Simulation summary

NbMoN2 (P63/mmc) by MACE-MPA-0 (machine-learned potential) -> enthalpy of formation -0.7 eV atom⁻¹
(100) Pb6S5Se surface (C2/m), 19.2 Å film by PET-OMat-S (machine-learned potential) -> surface energy σ 0.3 J m-2
InGaPSb (R3m), (11-20) surface, 4.2 Å film by DFT (PBEsol) -> conduction band minimum below the vacuum level 3.7 eV
CrPtSe4 (P-3m1), Br_Se center (next to 3 Cr), 1 in 16 by SevenNet-l3i5 (machine-learned potential) (remark: doubtful: it includes the strain energy of another functional's geometry) -> substitutional energy -0.5 eV
MoPBr (R3m), sheet, 2 layers by r2SCAN meta-GGA -> mean density of states in a window of roughly ±0.2 eV centred on EF 0.508 states/eV per atom
(11-20) WC-type molybdenum monophosphide surface, 4.9 Å film by RPBE (remark: doubtful: it includes the strain energy of another functional's geometry) -> surface energy σ 2.1 J m-2
H2MgO2, nanosheet by DFT-LDA -> IP 4.6 eV
Mo3S4SeTe (Cm), Se_S× center (site 2 of 4), 27-atom cell, from the pure elements by r2SCAN+D3(BJ)-ATM+SOC (remark: doubtful: it includes the strain energy of another functional's geometry) -> formation enthalpy 0.5 eV
GeSi2C2Sn (P3m1), P_C center (next to 4 Si), 1 in 8 by r2SCAN meta-GGA -> unit cell dimension a 3.591 Å, lattice constant c 8.739 Å, ⟨d⟩ from the doped site to its 4 NNs 2.382 Å, relative change in mean atomic volume 4.741 %
B12GeC2 (Cm) by DFT (PBEsol) -> mean atomic volume 8 Å^3/atom
MgZnO2 (R3m), (11-20) surface, 9.7 Å film by SevenNet-l3i5 (machine-learned potential) -> surface energy σ 1.1 J m-2
(10-10) CoAgSb2 surface (P-3m1), 10.4 Å film by DFT-LDA -> work function 4.7 eV